First-principles data

compound  symmetry  method  Debye characteristic temperature from elastic data [K]
CGeSi<sub>8</sub>  Imm2, No. 44  PET-OMAD-S (machine-learned potential)  564.0